DFT results

Q: What does DFT-PBEsol give for HfTa3CN3 [P3m1]?
A: The formation energy per atom is -1.24 eV atom⁻¹.

Task: estimate the DFT-PBEsol result for BaCaMo2O8 [I-4].
Answer: formation energy per atom -2.57 eV atom⁻¹